DFT results

Formula	Symmetry	Case	Method	Unit cell dimension a [angstrom]	c [angstrom]
Sr2TlAsI2	P-6m2	(0001) biaxial strain ε_∥ = +0.75%, ordered-cell indexing	DFT-PBE	4.601	12.92